First-principles data

the study of a defect (r2SCAN, against HSE06's band edges) gives a Ge_As center in monoclinic ordered Ga0.2Al0.8As0.6P0.4 (#4) a defect formation energy for a midgap Fermi level, minimized over the allowed atomic chemical potentials of 0.61 eV.
the study of a defect (r2SCAN+rVV10, against HSE06's band edges) predicts that a P_S center in trigonal As3 B4 S4 (#147) has a defect formation energy for a midgap Fermi level, minimized over the allowed atomic chemical potentials of 1.01 eV.
the study of a defect (r2SCAN+rVV10, against HSE06's band edges) predicts that an As_Se center in monoclinic In2 S2 Se1 (#9) has a defect formation energy for a midgap Fermi level, minimized over the allowed atomic chemical potentials of 0.91 eV.
the study of a defect (r2SCAN+rVV10, against HSE06's band edges) gives a H_i center in tetragonal Ag2 Au1 Ta1 Te4 (#111) a defect formation energy for a midgap Fermi level, minimized over the allowed atomic chemical potentials of 1.51 eV.